DFT results

Ca3YLu2Co6 [Cmmm] by PET-OMat-S (machine-learned potential) (remark: without LO-TO splitting) -> highest-frequency Γ mode without LO–TO splitting 208 1/cm